Formula & Case & Theory & Remark & Result \\
\hline
an isolated pair of neutral Al and Cr atoms & lowest electronic state found, relative to the separate atoms & scalar-relativistic Hartree-Fock & not checked against measurements & interaction energy at a separation of 0.15 Å 10740.0 eV; interaction energy at a separation of 0.2 Å 6132.9 eV; interaction energy at a separation of 0.25 Å 3883.9 eV; interaction energy at a separation of 0.3 Å 2648.0 eV; interaction energy at a separation of 0.35 Å 1798.0 eV; interaction energy at a separation of 0.4 Å 1251.0 eV \\
amorphous SiO2 with 4.1 OH/nm² & reaction [C6H14Si]H* + RuO4 → [C6H14Si]ORuO2(OH)* at a full inhibitor layer of butyl(dimethylamino)dimethylsilane (bound by SiMe2(nBu)(NMe2) + H* → SiC6H15* + C2H7N; 2.1 per nm²), less one molecule per cell,, 1.45 nm² surface unit cell & r2SCAN+rVV10 & not checked against measurements; one patch of a glass that a learned potential made; the slab has a lower form & transition-state energy relative to the separated reactants 0.60 eV; surface reaction barrier starting from the adsorbed state 1.15 eV; ΔE, separated reactants → adsorbed products -1.09 eV \\
CHC* dissociation into CH* and C* on Ru(0001) with 5.9 preadsorbed I atoms per nm² & 1.02 nm² surface supercell & rev-vdW-DF2 & not checked against measurements & reaction energy relative to isolated adsorbed species, without coadsorbate interactions -0.31 eV \\
polar o-phase (Pca21) HfO2 (111) film with 5 layers of metal ions and vacuum on both sides & polarized along c, with NH2⁻ and H⁺ bound to the positive and negative surfaces respectively, each at a coverage of 1 per 45 Å² & r2SCAN+rVV10 & not checked against measurements & average bond length in cation layer 1 from the positive polar surface 2.140 Å; average bond length in cation layer 2 from the positive polar surface 2.131 Å; average bond length in cation layer 3 from the positive polar surface 2.131 Å; average bond length in cation layer 4 from the positive polar surface 2.130 Å; average bond length in cation layer 5 from the positive polar surface 2.109 Å \\
solid Nb(NMe2)4Cl & molecular solid in P21/c, primitive cell of 4 formula units, assumed to pack like the corresponding tantalum compound & rev-vdW-DF2 & - & ρ 1.441 g/cm³; unit cell dimension along the unique axis 11.488 Å \\
gas-phase reaction Os(PF3)5 → Os(PF3)4 + PF3 & - & a collision-limit estimate on ωB97M(2)//PBE0-D3(BJ) & not checked against measurements & upper bound on log10(k∞/s⁻¹) at 200 °C -5.1; upper bound on log10(k∞/s⁻¹) at 300 °C -0.8; upper bound on log10(k∞/s⁻¹) at 400 °C 2.2 \\
amorphous InGaZnO4 & Zn atom (bonded to 4 O; 3.95 Å from the defect) at an O vacancy holding two H (charge 0; as two H on metals; the missing O was bonded to 2 In, 1 Ga and 1 Zn; nearest metals In at 2.1 Å, Zn at 2.2 Å, Ga at 2.3 Å, In at 2.6 Å and Zn at 3.0 Å) & HSE06 on r2SCAN geometries & such values missed their lab check; a learned potential made the glass & zinc-67 quadrupolar coupling C_Q 22.9 MHz \\
the reaction Al(CH3CH(CH2)CH3)* → Al* + CH3CH(CH2)CH3* on Al-terminated RuAl(100) & - & RPBE//rev-vdW-DF2 & - & activation energy from the adsorbed reactant 0.23 eV \\